Compound & Case & Functional & Remark & Result \\
\hline
silicon cluster Si(SiH$_3$)(OH)$_2$-H: Si-H cleavage by acid hydrolysis with aqueous H$_3$O⁺ & 3 further explicit waters, etchant at 1 mol/L, direct path with no adduct & ωB97M-V/SMD//B3LYP-D4 & this method missed its lab check; probably too high, as the hydronium must stay beside the bond & ΔG‡(25 °C, largest rise from reactants or any earlier minimum) 113.7 kJ mol⁻¹; log₁₀(k$_{TST}$/s⁻¹) per bond (25 °C, [etchant] = 1 M) -7.1; decimal logarithm of the second-order Eyring rate coefficient per bond in dm³ mol⁻¹ s⁻¹ at 25 °C and infinite dilution -7.1 \\
aqueous-phase oxidation of the Ge-Ge bond of Ge(OH)$_3$-GeH$_3$ (Ge cluster model) by H$_2$O$_2$ + HCl & 3 further explicit waters, etchant at 1 mol/L, its parts already together, an alternative to the lowest path found, multistep oxidation & ωB97M-V/SMD//B3LYP-D4 & this method missed its lab check; ωB97M-V's barriers for Ge and SiGe are far above those from measured etch rates & ΔG‡(25 °C, largest rise from reactants or any earlier minimum) 111.8 kJ mol⁻¹ \\
Si–N bond-breaking reaction between HF and Si(NH$_2$)$_2$(OH)-NHSiH$_3$ (silicon nitride in the cluster approximation) under aqueous conditions & 6 further explicit waters, etchant at 1 mol/L, an alternative to the lowest path found, associative path & ωB97M-V/C-PCM//B3LYP-D4 & this method missed its lab check; rough, as a constrained structure stands in for a saddle; ωB97M-V's Si-N barriers are far below those from measured etch rates & ΔG‡(25 °C, largest rise from reactants or any earlier minimum) 45.0 kJ mol⁻¹ \\
Zr-N bond-breaking reaction in wet etching of an oxidized zirconium nitride surface (modeled as the cluster Zr(OH)$_3$-NHZr(OH)$_3$) by aqueous HCl & 3 further explicit waters, etchant at 1 mol/L, its parts already together, a path on which the metal first binds the new group & r2SCAN-D4/SMD//B3LYP-D4 & this method missed its lab check; the metal has fewer neighbors than in many solids, so may react far more easily than its film; the metal may hold too few waters; ωB97M-V's barriers on metals are below measured ones; forms with a further bridge, which can be much lower, were left out & ΔG‡(25 °C, largest rise from reactants or any earlier minimum) 42.6 kJ mol⁻¹; log10 of the pseudo-first-order Eyring rate constant per bond in s⁻¹ at 25 °C and 1 mol/L preassociated etchant 5.3 \\
aqueous cleavage of the Si-O bond of SiH-O at a corner of the cage Si4O6, whose other corners bear H (a cluster model of hydrogen silsesquioxane) by F⁻ & 3 further explicit waters, etchant at 1 mol/L, associative path & LC-ωPBE-D3(BJ)/SMD//B3LYP-D4 & this method missed its lab check; rough, as its top isn't a saddle & ΔG‡(25 °C, largest rise from reactants or any earlier minimum) 40.6 kJ mol⁻¹; log₁₀(k$_{TST}$/s⁻¹) per bond (25 °C, [etchant] = 1 M) 5.7 \\
Ti-O bond scission of TiF$_3$-OSi(OH)$_3$ by water in aqueous solution, as a cluster model of Ti silicate & 3 further explicit waters, in pure water, hydrolysis & LC-ωPBE-D3(BJ)/SMD//B3LYP-D4 & this method missed its lab check; rough, as its top isn't a saddle; the metal has fewer neighbors than in many solids, so may react far more easily than its film; the metal may hold too few waters; ωB97M-V's barriers on metals are below measured ones; forms with a further bridge, which can be much lower, were left out & ΔG‡(25 °C, largest rise from reactants or any earlier minimum) 35.6 kJ mol⁻¹; log10 of the pseudo-first-order Eyring rate constant per bond in s⁻¹ at 25 °C in pure water 6.6 \\
SiH(SiH$_3$)(OH)-SiH$_3$ + ClO⁻ reaction in water (Si–Si bond oxidation, silicon cluster model) & 3 further explicit waters, etchant at 1 mol/L, one-step oxidation & PBE0-D3(BJ)/SMD//B3LYP-D4 & this method missed its lab check; only the oxidant's O transfer was searched, and its Cl transfer may be much faster & ΔG‡(25 °C, largest rise from reactants or any earlier minimum) 42.8 kJ mol⁻¹; log₁₀(k$_{TST}$/s⁻¹) per bond (25 °C, [etchant] = 1 M) 5.3 \\
the aqueous cleavage of the Ga-O bond of Ga(OH)2(H2O)-OGa(OH)2(H2O) (a cluster model of Ga2O3) by two HF & 3 further explicit waters, etchant at 1 mol/L, its parts already together, a path on which the metal first binds the new group & ωB97M-V/SMD//B3LYP-D4 & this method missed its lab check; the metal has fewer neighbors than in many solids, so may react far more easily than its film; the metal may hold too few waters; ωB97M-V's barriers on metals are below measured ones; forms with a further bridge, which can be much lower, were left out & ΔG‡(25 °C, largest rise from reactants or any earlier minimum) 38.5 kJ mol⁻¹; log10 of the pseudo-first-order Eyring rate constant per bond in s⁻¹ at 25 °C and 1 mol/L preassociated etchant 6.0 \\